Simulation summary

[ωB97M-V/SMD//B3LYP-D4] second intermediate in the aqueous cleavage of the Sn-O bond of Sn(OH)3-OGa(OH)2(H2O) (a cluster model of an oxide of In, Ga, Zn or Sn, such as IGZO or ITO) by HCl, 3 further explicit waters, etchant at 1 mol/L, its parts already together, a path on which the metal first binds the new group; at this point: with the bond whole and a new group other than water on the metal: Wiberg bond index (WBI) for the Sn-O bond to the departing group = 0.40, IAO partial charge of the central Sn = 1.84 e, charge of the departing O atom in the intrinsic atomic orbital basis = -0.84 e, Sn-Cl Wiberg bond order (new bond) = 0.66
[optB88-vdW//r²SCAN+rVV10] a-Al₂O₃ slab with 7.2 surface OH per nm², trimethylaluminium adsorbed on a full inhibitor layer of (dimethylamino)trimethylsilane (bound by SiMe3(NMe2) + H* → SiC3H9* + C2H7N; 2.7 per nm²), less one molecule per cell,, 1.11 nm² cell (remark: not checked against measurements; one patch of a glass that a learned potential made; the slab has a lower form): molecular adsorption energy (negative if bound) = -1.84 eV
[PBE0-D3(BJ)//ωB97X-D3(BJ)] gas-phase negative ion formation via e⁻ + AuF₃ → AuF₂⁻ + F (remark: not checked against measurements): 0 K thermochemical limit for the reaction = -2.38 eV
[optB88-vdW//r²SCAN+rVV10] amorphous Si3N4 with 4.3 NH2 and 4.3 NH per nm², reaction [C4H7O2]* + HfCl4 → Cl* + [C4H7O2]HfCl3 at a full inhibitor layer of butanoic acid (bound by nPrCOOH + NH2* → C4H7O2* + NH3; 4.3 per nm²), less one molecule per cell,, 1.16 nm² cell (remark: not checked against measurements; its edge-sharing tetrahedra may be unusually reactive; one patch of a glass that a learned potential made; the slab has a lower form): ΔE_rxn (separated reactants → adsorbed products) = -0.91 eV, overall reaction energy, separated reactants to separated products = 0.53 eV
[rev-vdW-DF2] Si(001)-2×1 with adsorbed H on all spectator sites, band of the symmetric Si-H stretch of SiH3 bonded to Ge (one mode per cell) at the reacting site after the step SiH4(g) → SiH3* + H* (at the two atoms of one dimer (bare Si and bare Ge)), 2.4 nm² cell (remark: not checked against measurements; the product may have lower forms): integrated IR absorption intensity per cell, polarised along the surface normal = 24 km/mol
[LAK on r²SCAN geometries] InGaZnO₄ (amorphous, low density, 4.75 g/cm³), In atom (with a share of the trapped electrons; neighbours O at 2.21, 2.24 and 2.26 Å; nearest metal Zn at 2.76 Å; 3.15 Å from the defect) at interstitial H (charge -1; as a hydroxyl; nearest metals In at 2.6 Å, Zn at 2.7 Å, In at 2.7 Å, Ga at 3.0 Å and Ga at 3.1 Å) (remark: such values missed their lab check, which had only other elements; a learned potential made the glass; metals trap two of the electrons, and in HSE06 such forms are almost never as stable as charge +1): ¹¹⁵In quadrupole coupling C_Q (eQV_zz/h) = -372 MHz, η (EFG) = 0.77
[HSE06] gallium(III) nitride, silicon-for-nitrogen substitution (remark: a further charge may be stable; not checked against measurements): q_max (stable charge states) = 5 e, minimum stable charge state = -1 e
[r2SCAN] lanthanum in place of an tantalum atom in amorphous Ta₄N₅, mean over sites (remark: not checked against measurements; a learned potential made the glass): substitutional formation energy referenced to bulk La and bulk Ta = 0.11 eV